Calculated properties

Crystal & Symmetry & System & Method & Surface energy per unit area [J m-2] \\
\hline
h-yttrium indate & - & (10$\bar{1}$0) surface plane & r2SCAN & 1.2 \\
hexagonal B$_{3}$S$_{3}$Cl$_{3}$ & No. 176 & (10$\bar{1}$1) surface plane & r²SCAN+rVV10 & 0.1 \\